Computed values

Compound, Symmetry, Case, Theory, Remark, Result
H₆InGaN₂F₆, Cm, -1% biaxial strain in the (001) plane, r²SCAN, -, energy relative to the unstrained structure 0.748 meV per atom; average in-plane stress (tensile positive) -0.696 GPa
GaAl₄N₂P₃, I4̄m2, +0.5% uniaxial strain along [001], PET-OMAD-S (machine-learned potential), -, energy relative to the unstrained structure 0.082 meV per atom; axial stress under uniaxial loading (tensile positive) 0.348 GPa
In₂Ga₅PSb₆, R3m, "+3.6% uniaxial strain along [0001], other dimensions held", GGA-PBEsol, -, energy relative to the unstrained structure 10.97 meV per atom; axial stress under uniaxial loading (tensile positive) 3.371 GPa
ordered Zr₀.₅Ti₀.₅Ir₃, Fm3̄m, "+1.6% uniaxial strain along [001], other dimensions held", PET-MAD-S 1.6 (machine-learned potential), -, energy relative to the unstrained structure 4.508 meV per atom; axial stress under uniaxial loading (tensile positive) 6.119 GPa
NdPt₂SiGe, I4mm, +3.6% shear strain between [001] and [100], PET-OMat-S (machine-learned potential), -, energy relative to the unstrained structure 4.751 meV per atom; shearing stress (τ) 2.245 GPa
U2Ni2In, P4/mbm, +1.6% biaxial strain in the (001) plane, PET-OMat-S (machine-learned potential), -, energy relative to the unstrained structure 1.999 meV per atom; average in-plane stress (tensile positive) 0.967 GPa
calcite-type NiCO₃, -, +1% uniaxial strain along [1-100], MACE-MPA-0 (machine-learned potential), not the ground state, energy relative to the unstrained structure 0.594 meV per atom; axial stress under uniaxial loading (tensile positive) 2.086 GPa
Mn2Ga2Si, P-3m1, -1% biaxial strain in the (0001) plane, DFT-LDA, -, energy relative to the unstrained structure 3.679 meV per atom; average in-plane stress (tensile positive) -3.953 GPa
Fe₂Pd₅, C2/c, -1.6% uniaxial strain along [010], MACE-MPA-0 (machine-learned potential), -, energy relative to the unstrained structure 1.826 meV per atom; axial stress under uniaxial loading (tensile positive) -2.465 GPa
CoNi₂Se₄, C2/m, "+1% biaxial strain in the (010) plane, other dimensions held", MACE-MPA-0 (machine-learned potential), -, energy relative to the unstrained structure 1.967 meV per atom; average in-plane stress (tensile positive) 1.848 GPa
Ga₂Te₅, Cmc2₁, -0.8% uniaxial strain along [100], PET-MAD-S 1.6+D3(BJ) (machine-learned potential), -, energy relative to the unstrained structure 0.343 meV per atom; axial stress under uniaxial loading (tensile positive) -0.442 GPa
WMo₂S₆, -, "free-standing 2D crystal, +3% biaxial strain in its plane", PET-OMat-S (machine-learned potential), -, energy relative to the unstrained structure 24.38 meV per atom; mean in-plane 2D stress (positive = tensile) 4.274 N/m
CrPd₃, I4/mmm, -1.6% biaxial strain in the (001) plane, rMS-RPBEl, doubtful, energy relative to the unstrained structure 4.118 meV per atom; average in-plane stress (tensile positive) -2.927 GPa
Mo3RuIrPt, Amm2, -2.4% uniaxial strain along [001], r²SCAN, doubtful, energy relative to the unstrained structure 9.620 meV per atom
CoGaGe, Pnma, "-2.25% biaxial strain in the (001) plane, other dimensions held", MACE-MPA-0 (machine-learned potential), -, energy relative to the unstrained structure 13.14 meV per atom; average in-plane stress (tensile positive) -6.806 GPa
VW₃, Immm, -1.6% biaxial strain in the (010) plane, SevenNet-l3i5 (machine-learned potential), -, energy relative to the unstrained structure 8.316 meV per atom; average in-plane stress (tensile positive) -5.472 GPa
Cd5Hg2Te7, R3m, -1.5% biaxial strain in the (0001) plane, PET-MAD-S 1.6 (machine-learned potential), -, energy relative to the unstrained structure 2.969 meV per atom; average in-plane stress (tensile positive) -0.966 GPa
Ga₄AlAs₃Sb₂, Imm2, "+1.5% biaxial strain in the (100) plane, other dimensions held", SevenNet-0+D3(BJ) (machine-learned potential), -, energy relative to the unstrained structure 4.383 meV per atom; average in-plane stress (tensile positive) 1.808 GPa
rock-salt SnSe, -, +2.25% biaxial strain in the (111) plane, HSE, -, energy relative to the unstrained structure 6.396 meV per atom; average in-plane stress (tensile positive) 1.664 GPa
PdNi₂InSb, P3m1, +2% biaxial strain in the (0001) plane, MACE-MPA-0 (machine-learned potential), -, energy relative to the unstrained structure 9.723 meV per atom; average in-plane stress (tensile positive) 4.463 GPa
CsK2AsO4, I-42m, -1% uniaxial strain along [110], GGA-PBEsol, -, energy relative to the unstrained structure 0.101 meV per atom; axial stress under uniaxial loading (tensile positive) -0.136 GPa
La₂AgAs₂O, C2/m, "+1.6% uniaxial strain along [001], other dimensions held", r²SCAN, -, energy relative to the unstrained structure 1.444 meV per atom; axial stress under uniaxial loading (tensile positive) 1.405 GPa
Co₂AlSi₂, P3̄m1, +2.25% shear strain between [1-100] and [11-20], PET-MAD-S 1.6 (machine-learned potential), -, energy relative to the unstrained structure 2.127 meV per atom; shearing stress (τ) 2.544 GPa
chalcopyrite CuBS₂, -, "+1.6% biaxial strain in the (100) plane, other dimensions held", PET-OMAD-S (machine-learned potential), -, energy relative to the unstrained structure 5.678 meV per atom; average in-plane stress (tensile positive) 4.018 GPa